crystal & symmetry & case & method & work function [eV] \\
\hline
Sr5Pd2In(101) surface & I4/mcm & top layer half a plane of Sr, then Sr and Pd & DFT (r2SCAN) & 2.42 \\
Pr3TiSb5(10-10) surface & P63/mcm & top layer Pr, then Sb & r2SCAN+rVV10 & 3.53 \\
Sc3Ni2Zn3 & P-62m & (11-21) surface, ending in Sc over 2 Zn & DFT (r2SCAN) & 3.36 \\
Ta2W & I4/mmm & (101) surface, ending in Ta over W & DFT (r2SCAN) & 3.81 \\
SnTaS2(10-11) surface & P63/mmc & top layer S, then S and Ta & DFT (r2SCAN) & 4.76 \\
Ag2MnAlSe4(001) surface & I-4 & top layer Ag (out of AgMn), then 2 Se & r2SCAN+rVV10 & 6.13 \\
MnInCr4S8(111) surface & F-43m & top layer half a plane of Cr, then In & DFT (r2SCAN) & 4.70 \\
Nb3VSe6(10-11) surface & P6322 & top layer Nb, then Se, Se, Nb, Se and V & DFT (r2SCAN) & 4.17 \\
IrP3O9(01-1) surface & P-1 & top layer O, then P & DFT (r2SCAN) & 7.49 \\
Sc3RuGa2(100) surface & P4/mmm & top layer 3 Sc, then RuGa2 & DFT (r2SCAN) & 3.44 \\
Ba4AuGa(001) surface & P4/mmm & top layer Ba, then Ga & r2SCAN+rVV10 & 2.44 \\
ZnMn2Se4 & Fd-3m & (100) surface, ending in half a plane of Zn over 2 Se & DFT (r2SCAN) & 5.46 \\
V7Al45(001) surface & C2/m & top layer 2 Al, then 3 Al & DFT (r2SCAN) & 4.25 \\
Th2Ag(101) surface & I4/mcm & top layer Th, then Ag & DFT (r2SCAN) & 3.25 \\
La6SbP2Te3 & C2/m & (100) surface, ending in La over SbTe & r2SCAN+rVV10 & 3.19 \\
CeAu4Zn2(211) surface & I4/mmm & top layer Au, then Zn & DFT (r2SCAN) & 3.92 \\
Ba4SrCa8(0001) surface & R-3m & top layer Ba, then Ca and Ca & DFT (r2SCAN) & 2.21 \\
O3-sodium titanium disulfide(0001) surface & - & top layer half a plane of Na, then S & DFT (r2SCAN) & 1.79 \\
La4PSe3(110) surface & Cmmm & top layer 2 Se, then 2 La & r2SCAN+rVV10 & 5.59 \\
SrLaCu2Si2(0001) surface & P-3m1 & top layer half a plane of Sr, then CuSi & DFT (r2SCAN) & 1.69 \\
Sr2ScIrO6(001) surface & C2/m & top layer Sc, then O & DFT (r2SCAN) & 2.18 \\
Ti5Si2C3 & R-3m & (10-11) surface, ending in Ti over C, Si, Ti and Ti & DFT (r2SCAN) & 3.33 \\
stannite Cu2MnSnSe4 & I-42m & (103) surface, ending in Se over Mn & DFT (r2SCAN) & 5.69 \\
δ-Ni2Al3 & P-3m1 & (10-10) surface, ending in half a plane of Al over NiAl & DFT (r2SCAN) & 4.20 \\
Ni8N & Fm-3m & (111) surface, ending in half a plane of N over 4 Ni & DFT (r2SCAN) & 5.16 \\
Mg3Ti2Al18 & Fd-3m & (111) surface, ending in Mg over 3 Al & DFT (r2SCAN) & 4.23 \\
Co4ZnSi3(11-20) surface & R3 & top layer Si, then CoZn & DFT (r2SCAN) & 4.91 \\
Y3PtAl3Ge2(11-20) surface & P-62m & top layer Al, then 2 Y & DFT (r2SCAN) & 2.80 \\
PtAg3(100) surface & Pm-3m & top layer 2 Ag, then PtAg & DFT (r2SCAN) & 4.33 \\
Y3Ge7(110) surface & Cmmm & top layer Ge, then Y, Ge, Y, Ge and Y & DFT (r2SCAN) & 3.82 \\
Heusler Co2MnSn(111) surface & - & top layer Co, then Sn & DFT (r2SCAN) & 3.93 \\
UNi2Ge2(103) surface & I4/mmm & top layer Ni, then Ge & DFT (r2SCAN) & 4.10 \\